Computed values

Q: What does PBEsol + transition-state theory with r2SCAN vibrations give for V_Zr–V_Si complex in zirconium silicide ZrSi (space group No. 63) (remark: the same calculation in r2SCAN missed its lab check on diffusion in compounds)?
A: The log10(D_defect,a / cm² s⁻¹) at 300 °C is -18.0.

Q: What does LDA on r2SCAN+rVV10 geometries give for a free-standing HfO2 slab (parent phase: tetragonal P42/nmc, orientation: (100), cation layers: 8) (Miller indices referred to a 3.6 × 3.6 × 5.2 Å cell, 1 NH3 adsorbed per 37 Å² surface cell on each side) (remark: not checked against measurements)?
A: The parent-crystal ΔE vs. bulk monoclinic (P21/c) is 114.6 meV per cation.